Calculated properties

HSE06 hybrid DFT gives substitutional carbon on the oxygen site with additional hydrogen in the vicinity of the amorphous Al₂O₃/bixbyite In₂O₃(001) interface (in bixbyite In₂O₃, 6.2 Å from interface 1) (remark: one site in one model; includes a wider rearrangement of the stack; this method missed its lab check) an ε(+3/-1) above E_V of bixbyite In₂O₃ of 2.51 eV.